## Gd3LuGe4O14 (space group R-3m)
r²SCAN results
formation energy from the elements: -2.8 eV/atom

## monoclinic YSb₃Se₆ (space group P2₁/c, #14), (001) face
r²SCAN results
γ_surf: 0.2 J/m²

## rock salt TiC
r²SCAN results
λep⟨(ħω)²⟩ with the r²SCAN functional: 688 meV²
α²F-weighted log-average phonon energy from r2SCAN: 49.7 meV

## orthorhombic calcium gallium selenide Ca₄GaSe₃ (space group Cmcm, #63)
r²SCAN results
density: 3.70 g/cc
decomposition energy ΔEd (compound minus competing phases): 17 meV atom⁻¹
cohesive energy of the solid: 4.20 eV/atom
total DOS at the Fermi energy: 0.11 per eV per atom

## orthorhombic lithium indium antimonide LiInSb₂ (space group Pca2₁, #29)
r2SCAN+rVV10 results
computed energy band gap: 0.9 eV

## monoclinic SrBiFeTiO₆ (space group Pc, #7), (110) face
r²SCAN results
γ_surf: 0.9 J/m²

## orthorhombic cobalt arsenide Co₂As (space group Amm2, #38), double counting: fixed, bands: r2scan, kelvin: 600
r2SCAN+DMFT at 600 K with a fixed double counting, paramagnetic, with an assumed rate for phonons results
ρ(T = 600 K) calculated within DMFT: 112 μΩ cm

## Ba2CuF6 (space group Cmce)
r2SCAN+U+rVV10 results
minimum optical vibrational frequency: 53 1/cm

## Ag2F (space group R-3m), spin-orbit: if heavy
r²SCAN results
electrical resistivity of a square nanowire 8 nm wide at 300 K (r2SCAN, with any SOC correction): 23.4 μΩ cm

## half-Heusler LiCaP (space group F4̄3m, #216)
r²SCAN results
magnetization M: 0.0 μB per atom

## monoclinic BaPbZrPoO₆ (space group C2/c, #15), (100) face
r²SCAN results
remark: perhaps lowered by a distortion
γ_surf: 0.6 J/m²

## monoclinic Pd₃P₄S₂ (space group P2₁/c, #14)
HSE results
computed minimum direct energy gap: 1.65 eV

## Sc5GeTe5 (space group C2/m)
Eliashberg theory (on r2SCAN's linear response, with PBEsol's spin-orbit correction) results
γ (r2SCAN, with SOC correction if any): 8.81 mJ/(mol K²)
superconducting transition temperature from anisotropic Eliashberg theory in r2SCAN, including any correction for spin-orbit coupling: 0.0 K
electron-phonon coupling constant λ: 0.17
superconducting Tc within the isotropic approximation to Eliashberg theory: 0.0 K
λ × mean-squared phonon energy from r2SCAN (SOC correction included, if any): 71 meV²
Allen-Dynes logarithmic average frequency ωln (r2SCAN, any SOC correction included): 16.7 meV

## orthorhombic zinc antimonide ZnSb₂ (space group Pna2₁, #33), carriers: electrons
full matrix elements in PBEsol, on HSE06's bands results
remark: not converged
μn computed using full matrix elements: 340 cm²/Vs

## hexagonal Ni₅O₄S (space group P6₃/mmc, #194), compare: mixture
PBEsol against the same mixture relaxed again results
energy above the competing phase assemblage at the GGA-PBEsol level: 51 meV atom⁻¹

## tetragonal Ag₃NOF₈ (space group P4/n, #85)
r2SCAN+rVV10 results
V/N: 14 Å^3/atom